Computed values

Zr₄TaGa₃ (space group I4/mcm) by r²SCAN -> electrons per atom (filled shells, Ga 4p) 2.5, band centre from the Fermi level (filled shells, Ga 4p) -2.16 eV
BiMgPtO₆ (space group P4₂nm) by r²SCAN -> electrons per atom (filled shells, Bi 6s) 1.1, band centre from the Fermi level (filled shells, Bi 6s) -9.50 eV, electrons per atom (filled shells, Bi 6p) 1.1, band centre from the Fermi level (filled shells, Bi 6p) -4.78 eV, electrons per atom (filled shells, Pt 5d) 7.3, band centre from the Fermi level (filled shells, Pt 5d) -4.66 eV
HgGeTeO₆ (space group P312) by r²SCAN -> electrons per atom (filled shells, Hg 5d) 9.9, band centre from the valence band top (filled shells, Hg 5d) -4.30 eV, electrons per atom (filled shells, Ge 4s) 0.6, band centre from the valence band top (filled shells, Ge 4s) -7.85 eV, electrons per atom (filled shells, Ge 4p) 0.9, band centre from the valence band top (filled shells, Ge 4p) -4.72 eV
CaAu₂Zn₆ (space group P4/mmm) by r²SCAN -> electrons per atom (filled shells, Au 5d) 9.8, band centre from the Fermi level (filled shells, Au 5d) -4.93 eV, electrons per atom (filled shells, Zn 3d) 10, band centre from the Fermi level (filled shells, Zn 3d) -7.75 eV
BiCmI₆ (space group C2) by r²SCAN+rVV10 -> electrons per atom (filled shells, I 5p) 5.2, band centre from the valence band top (filled shells, I 5p) -1.36 eV
Al₂Ge₂O₇ (space group P2₁/c) by r²SCAN -> electrons per atom (filled shells, O 2p) 5.1, band centre from the valence band top (filled shells, O 2p) -2.65 eV
Pd₆AuSn (space group C2/m) by r²SCAN -> electrons per atom (filled shells, Sn 5p) 2.4, band centre from the Fermi level (filled shells, Sn 5p) -4.11 eV
Na₂Ni₂ZrS₄ (space group P1̄) by r²SCAN -> electrons per atom (filled shells, Ni 3d) 8.7, band centre from the valence band top (filled shells, Ni 3d) -2.14 eV, electrons per atom (filled shells, Zr 4d) 2.8, electrons per atom (filled shells, S 3p) 4.9, band centre from the valence band top (filled shells, S 3p) -4.10 eV
CaPd₂In₇ (space group I4/mmm) by r²SCAN -> electrons per atom (filled shells, Pd 4d) 9.3, band centre from the Fermi level (filled shells, Pd 4d) -3.45 eV, electrons per atom (filled shells, In 5s) 1.2, band centre from the Fermi level (filled shells, In 5s) -5.48 eV, electrons per atom (filled shells, In 5p) 2.0, band centre from the Fermi level (filled shells, In 5p) -3.04 eV
Y₂FeRu₅B₂ (space group P4/mbm) by r²SCAN -> electrons per atom (filled shells, B 2p) 2.4, band centre from the Fermi level (filled shells, B 2p) -3.63 eV
CsRb2Mo3F12 (space group R-3m) by r²SCAN+U -> electrons per atom (filled shells, F 2p) 5.7, band centre from the valence band top (filled shells, F 2p) -4.45 eV
Mg₃RhIn (space group C2/m) by r²SCAN -> electrons per atom (filled shells, Rh 4d) 8.9, band centre from the Fermi level (filled shells, Rh 4d) -2.02 eV, electrons per atom (filled shells, In 5s) 1.4, band centre from the Fermi level (filled shells, In 5s) -5.84 eV, electrons per atom (filled shells, In 5p) 3.1, band centre from the Fermi level (filled shells, In 5p) -2.49 eV
Ca₄Ga₃Si (space group Pmm2) by r²SCAN -> electrons per atom (filled shells, Ga 4s) 1.4, band centre from the Fermi level (filled shells, Ga 4s) -6.01 eV, electrons per atom (filled shells, Ga 4p) 2.9, band centre from the Fermi level (filled shells, Ga 4p) -1.72 eV, electrons per atom (filled shells, Si 3p) 3.7, band centre from the Fermi level (filled shells, Si 3p) -2.02 eV
Sr₃YAg₄ (space group P4/mmm) by r²SCAN -> electrons per atom (filled shells, Y 4d) 2.2, band centre from the Fermi level (filled shells, Y 4d) -1.82 eV, electrons per atom (filled shells, Ag 4d) 9.9, band centre from the Fermi level (filled shells, Ag 4d) -5.02 eV
Rh₃Ga₅ (space group P1̄) by r²SCAN -> electrons per atom (filled shells, Rh 4d) 8.4, band centre from the Fermi level (filled shells, Rh 4d) -3.13 eV, electrons per atom (filled shells, Ga 4s) 1.0, band centre from the Fermi level (filled shells, Ga 4s) -7.13 eV, electrons per atom (filled shells, Ga 4p) 2.0, band centre from the Fermi level (filled shells, Ga 4p) -4.28 eV
LaCu₉Zn₃ (space group C2/m) by r²SCAN -> electrons per atom (filled shells, Zn 3d) 10, band centre from the Fermi level (filled shells, Zn 3d) -7.69 eV
Ti3Nb3Sb2 (space group Pmm2) by r²SCAN -> electrons per atom (filled shells, Ti 3d) 3.0, band centre from the Fermi level (filled shells, Ti 3d) -1.30 eV, electrons per atom (filled shells, Nb 4d) 4.5, band centre from the Fermi level (filled shells, Nb 4d) -1.86 eV, electrons per atom (filled shells, Sb 5s) 1.4, band centre from the Fermi level (filled shells, Sb 5s) -10.58 eV
C₁₄H₁₈Cl₂N₂O₂ (space group P1̄) by r²SCAN+rVV10 -> electrons per atom (filled shells, N 2p) 3.7, band centre from the valence band top (filled shells, N 2p) -6.01 eV, electrons per atom (filled shells, Cl 3p) 5.2, band centre from the valence band top (filled shells, Cl 3p) -2.80 eV
FeCo (space group P4mm) by r²SCAN -> electrons per atom (filled shells, Fe 3d) 6.7, band centre from the Fermi level (filled shells, Fe 3d) -3.27 eV, electrons per atom (filled shells, Co 3d) 7.8, band centre from the Fermi level (filled shells, Co 3d) -2.98 eV
Pb₁₅TiO₁₇ (space group Pmm2) by r²SCAN+rVV10 -> electrons per atom (filled shells, Pb 6s) 1.7, band centre from the valence band top (filled shells, Pb 6s) -6.42 eV, electrons per atom (filled shells, Pb 6p) 1.2, band centre from the valence band top (filled shells, Pb 6p) -3.07 eV, electrons per atom (filled shells, Ti 3d) 2.0, band centre from the valence band top (filled shells, Ti 3d) -3.60 eV
PtCu₃Zn₆ (space group P2₁/m) by r²SCAN -> electrons per atom (filled shells, Pt 5d) 9.4, band centre from the Fermi level (filled shells, Pt 5d) -3.59 eV, electrons per atom (filled shells, Cu 3d) 9.8, band centre from the Fermi level (filled shells, Cu 3d) -3.41 eV, electrons per atom (filled shells, Zn 3d) 10, band centre from the Fermi level (filled shells, Zn 3d) -7.82 eV
BaBi₂SnS₆ (space group R3) by r²SCAN+rVV10 -> electrons per atom (filled shells, Ba 5p) 6.0, band centre from the valence band top (filled shells, Ba 5p) -12.45 eV, electrons per atom (filled shells, Bi 6s) 1.9, band centre from the valence band top (filled shells, Bi 6s) -10.16 eV, electrons per atom (filled shells, Bi 6p) 2.2, electrons per atom (filled shells, Sn 5s) 1.2
C38H32F2N2Si2 (space group P-1) by r²SCAN+rVV10 -> electrons per atom (filled shells, N 2p) 3.1, band centre from the valence band top (filled shells, N 2p) -4.13 eV, electrons per atom (filled shells, H 1s) 0.7, band centre from the valence band top (filled shells, H 1s) -5.41 eV, electrons per atom (filled shells, Si 3p) 1.4, band centre from the valence band top (filled shells, Si 3p) -4.21 eV
BaZnWF₇ (space group P2₁/c) by r²SCAN+U -> electrons per atom (filled shells, Ba 5p) 6.0, band centre from the valence band top (filled shells, Ba 5p) -11.74 eV, electrons per atom (filled shells, Zn 3d) 10, band centre from the valence band top (filled shells, Zn 3d) -5.26 eV, electrons per atom (filled shells, W 5d) 3.8, band centre from the valence band top (filled shells, W 5d) -2.35 eV
CaLaAsS (space group R3m) by r²SCAN+rVV10 -> electrons per atom (filled shells, La 5d) 1.9, electrons per atom (filled shells, La 4f) 0.2, band centre from the valence band top (filled shells, La 4f) -1.12 eV, electrons per atom (filled shells, As 4s) 1.6, band centre from the valence band top (filled shells, As 4s) -9.03 eV, electrons per atom (filled shells, As 4p) 4.3
Fe3(SO4)2(OH)5·2H2O (space group P1) by r²SCAN+U+rVV10 -> electrons per atom (filled shells, O 2p) 5.0, band centre from the valence band top (filled shells, O 2p) -3.36 eV
Sr₂OIF (space group Cmme) by r²SCAN+rVV10 -> electrons per atom (filled shells, O 2p) 5.4, band centre from the valence band top (filled shells, O 2p) -0.63 eV, electrons per atom (filled shells, I 5p) 5.7, band centre from the valence band top (filled shells, I 5p) -2.11 eV, electrons per atom (filled shells, F 2p) 5.8, band centre from the valence band top (filled shells, F 2p) -4.24 eV
La₂Pd₆GeB (space group R3̄m) by r²SCAN -> electrons per atom (filled shells, Ge 4s) 1.4, band centre from the Fermi level (filled shells, Ge 4s) -9.20 eV, electrons per atom (filled shells, Ge 4p) 3.0, band centre from the Fermi level (filled shells, Ge 4p) -3.02 eV, electrons per atom (filled shells, B 2p) 2.5, band centre from the Fermi level (filled shells, B 2p) -4.45 eV
Ac6ZnSi2S14 (space group P3) by r²SCAN+rVV10 -> electrons per atom (filled shells, Zn 3d) 10, band centre from the valence band top (filled shells, Zn 3d) -6.59 eV, electrons per atom (filled shells, Ac 6d) 1.8, electrons per atom (filled shells, Ac 5f) 0.5, band centre from the valence band top (filled shells, Ac 5f) -2.32 eV, electrons per atom (filled shells, Si 3p) 2.2
Zr₄Rh₃Ir (space group I4/mmm) by r²SCAN -> electrons per atom (filled shells, Zr 4d) 2.9, band centre from the Fermi level (filled shells, Zr 4d) -3.15 eV, electrons per atom (filled shells, Rh 4d) 8.3, band centre from the Fermi level (filled shells, Rh 4d) -3.20 eV, electrons per atom (filled shells, Ir 5d) 8.0, band centre from the Fermi level (filled shells, Ir 5d) -3.61 eV
SrAl₃ (space group Pmmn) by r²SCAN -> electrons per atom (filled shells, Al 3p) 2.3, band centre from the Fermi level (filled shells, Al 3p) -3.02 eV
Ac₂In(SH)S₄ (space group Cmc2₁) by r²SCAN -> electrons per atom (filled shells, In 5s) 0.9, band centre from the valence band top (filled shells, In 5s) -5.98 eV, electrons per atom (filled shells, In 5p) 1.5, electrons per atom (filled shells, Ac 6d) 1.7, electrons per atom (filled shells, Ac 5f) 0.5, band centre from the valence band top (filled shells, Ac 5f) -2.70 eV